Ag₂SiS₃ (Cmc2₁) by DFT-PBEsol -> minimum optical phonon frequency ω_min at the Γ point (imaginary modes negative) 30.62 1/cm, average electronic part of the relative permittivity 7.496, long-wavelength refractive index n_∞ averaged over polarisation directions 2.738
Pb2HgSn3S6 (C2/m) by HSEsol -> atomic volume 24.6 Å³ per atom
chalcopyrite ZnGeAs₂ (I-42d) by hybrid DFT (HSE06) -> minimum optical phonon frequency ω_min at the Γ point (imaginary modes negative) 74.19 1/cm
InGaPSb (P3m1), strained +4.5% in shear between [0001] and [1-100] by DFT-PBEsol -> minimum optical phonon frequency ω_min at the Γ point (imaginary modes negative) 42.30 1/cm
K₃RbLi₂Bi₂ (Pm) by MACE-MPA-0 (machine-learned potential) -> bulk elastic modulus 13 GPa
TaMoSi (Fmmm) by PET-OMAD-S (machine-learned potential) (remark: without LO-TO splitting) -> top zone-centre optical mode 448 1/cm
CaSnN₂ (I-42d) by DFT (r2SCAN) -> minimum optical phonon frequency ω_min at the Γ point (imaginary modes negative) 155.1 1/cm, average electronic part of the relative permittivity 5.758, long-wavelength refractive index n_∞ averaged over polarisation directions 2.400
CaGeAs₂ (I-42d) by DFT (r2SCAN) -> heat of formation -0.61 eV per atom
BaCdCO₃F₂ (P6₃/m) by hybrid DFT (HSE06) -> calculated E_g (direct) 5.583 eV
BeCu₂SiS₄ (I-42m), +2% equibiaxial strain in (100) by DFT (r2SCAN) (remark: without LO-TO splitting) -> top zone-centre optical mode 564 1/cm
In₅P₂AsNSb (Cm) by PET-OMat-S (machine-learned potential) -> heat of formation -0.06 eV per atom
ZnZrF₆ (R-3), -1.6% strain applied along the [0001] axis by DFT-PBEsol -> atomic volume 16.2 Å³ per atom
TiZrW₂N₄ (Amm2) by r2SCAN+SOC -> N(E) within ~0.2 eV of E_F 0.135 states/eV per atom
Ca₂HgF₆ (Immm), (001) plane strained biaxially by +2.4%, remaining dimensions unchanged by DFT-PBEsol (remark: without LO-TO splitting) -> top zone-centre optical mode 344 1/cm
VGe₂W₃ (P4/mmm) by hybrid DFT (HSE06) -> heat of formation 0.23 eV per atom
PtTe₅ (P2/m), strained +2.25% in shear between [010] and [100] by DFT (r2SCAN) (remark: without LO-TO splitting) -> top zone-centre optical mode 161 1/cm
Cs2Sr2PBi (P4mm), -1.5% biaxial strain in the (100) plane by WC -> calculated E_g (direct) 0.900 eV
KPd₂H (Fd-3m) by DFT-PBEsol (remark: doubtful) -> low-frequency dielectric constant 20.6
SnSi₆C (P3m1), under 15 GPa pressure by mBEEF -> N(E) within ~0.2 eV of E_F 0.163 states/eV per atom
CsRbV2N4 (F-43m) by PET-OMAD-S (machine-learned potential) -> heat of formation -0.91 eV per atom
ZnCdSe₂ (Cm) by PET-MAD-S 1.6 (machine-learned potential) -> maximum zone-centre phonon frequency ω_max of the modelled cell 205.5 1/cm
Ti₂MoCu (P4/mmm) by DFT (r2SCAN) -> heat of formation -0.14 eV per atom
ZrTiSnSe₆ (P3m1), +0.5% strain applied along the [0001] axis by HSE06+D3 -> mean transverse normal strain -0.015 %
Hf₂TiAg (P4/mmm) by hybrid DFT (HSE06) -> N(E) within ~0.2 eV of E_F 0.532 states/eV per atom, Fermi velocity averaged over the Fermi surface 2.966 10⁵ m/s
TiCoNi (Imma) by DFT (r2SCAN) (remark: doubtful) -> magnetic moment per atom 0.22 μ_B/atom
ReIn (P6/mmm), on the lattice of MnIn by LDA (VWN) -> N(E) within ~0.2 eV of E_F 0.465 states/eV per atom
B₂NP (P3m1), +2% equibiaxial strain in (10-10) by hybrid DFT (HSE06) -> minimum optical phonon frequency ω_min at the Γ point (imaginary modes negative) 296.6 1/cm
Fe₄SbAs (Imma) by hybrid DFT (HSE06) (remark: doubtful) -> atomic volume 15.8 Å³ per atom
Ba₁₀CaLa (I4/mmm), -1% equibiaxial strain in (100) by DFT (r2SCAN) -> N(E) within ~0.4 eV of E_F 1.433 states/eV per atom, total energy per atom referenced to zero strain 0.815 meV atom⁻¹, direction-averaged in-plane stress σ_ip (positive for tension) -0.229 GPa
InGaZnO₄ (R3m), +1% strain applied along the [0001] axis by r2SCAN+D4 -> atomic volume 11.6 Å³ per atom
CaAg₂TiS₄ (I-4) by DFT-PBEsol -> minimum optical phonon frequency ω_min at the Γ point (imaginary modes negative) 27.13 1/cm, average electronic part of the relative permittivity 7.380, long-wavelength refractive index n_∞ averaged over polarisation directions 2.717, Δn (n_e − n_o) -0.122
In2S3 (C2/m), +3% biaxial strain in the (001) plane by DFT (LDA) -> total energy per atom referenced to zero strain 13.16 meV atom⁻¹, direction-averaged in-plane stress σ_ip (positive for tension) 2.972 GPa